Simulation summary

Crystal  Symmetry  Case  Theory  Result
Ca-Cd compound CaCd$_{3}$  Pm$\bar{3}$m  (1 1 1) surface, film thickness 13.2 Å  PBEsol  average distance from each atom to its closest neighbor 3.127 Å; slab thickness between the outermost nuclei 10.79 Å; shortest interatomic distance 3.040 Å
Rb2PdC2  P-3m1  (11-20) surface, 10.7 Å film  r²SCAN  ionization energy 2.3 eV